First-principles data

Compound; System; Method; Remark; ¹⁷O quadrupolar coupling constant C_Q [MHz]
a-In–Ga–Zn–O with cation ratio In:Ga:Zn = 2:1:3; O atom (bonded to 1 In, 1 Ga and 1 Zn at 1.81 to 2.12 Å), quenched sample no. 4, free of defects; HSE06 on r2SCAN geometries; "such values missed their lab check; a learned potential made the glass"; 4.69